First-principles data

crystal & system & theory & remark & result \\
\hline
zincite (zinc monoxide) & Ga-for-Zn substitution, optimal growth conditions for doping, Ga at -0.48 eV and Zn at 0 eV on a chemical-potential scale where the pure elements are 0 & r²SCAN with HSE06 band edges & not checked against measurements & E_f(q = +1, E_F = E_VBM) -2.59 eV; formation energy for E_F in the middle of the band gap -1.32 eV \\
N-vacancy defect near the interface of pseudomorphically strained Al0.25Ga0.75N on GaN(0001) & 6.1 Å into the Al0.25Ga0.75N from interface 1, the Ga-face (0001) of GaN against Al0.25Ga0.75N, site bonded to 1 Al + 3 Ga & HISS & one site in one model; a metastable level in HSE06; the same calculation in HSE06 missed its lab check & E(+3/+2) − E_V, with E_V of GaN 0.96 eV; E(+2/+1) − E_V, with E_V of GaN 0.91 eV \\
gas-phase dissociative ionization e⁻ + SiCl(OMe)3 → Si(OMe)3 + Cl⁺ + 2 e⁻ & - & B2GP-PLYP-D3(BJ)//ωB97X-D3(BJ) & not checked against measurements & thermochemical threshold at 0 K 18.00 eV \\
elementary step *Al(N(CH3)2)2Cl → *Al(N(CH3)2)Cl + *N(CH3)2 over the Al–Rh-terminated RhAl (110) facet & - & rev-vdW-DF2 & this method missed its lab check & energy barrier for the surface reaction from the adsorbed initial state 0.69 eV; transition-state energy relative to the gas-phase reactant -2.06 eV \\